Simulation summary

WCu4 in R-3m, on the lattice of WPd4 by hybrid DFT (HSE06) → density of states within about 0.2 eV of the Fermi level 0.415 states/eV per atom
tetragonal Ag₃Mn in No. 139 by PBEsol+SOC (remark: not the ground state) → density of states within about 0.2 eV of the Fermi level 0.525 states/eV per atom, largest spin moment on one atom 4.007 μB, largest orbital moment on one atom, in size 0.006 μB
Sr2Ti2As2OF2 in I4/mmm by DFT (r2SCAN) → density of states within about 0.2 eV of the Fermi level 0.384 states/eV per atom
dhcp Al in P63/mmc, +0.75% biaxial strain in the (0001) plane by MS2 → density of states within about 0.2 eV of the Fermi level 0.395 states/eV per atom, mean Fermi velocity 13.12 10⁵ m/s, energy relative to the unstrained cell 1.116 meV/atom, mean in-plane stress, positive in tension 1.262 GPa